{"compound": "Si self-diffusion along the Σ7 (321)[-111] symmetric tilt grain boundary in diamond-cubic Si", "system": "charge 0", "method": "GGA-PBEsol", "remark": "not checked against measurements", "vacancy formation energy of Si [eV]": 0.79, "formation energy of the Si self-interstitial atom (SIA) [eV]": 1.40}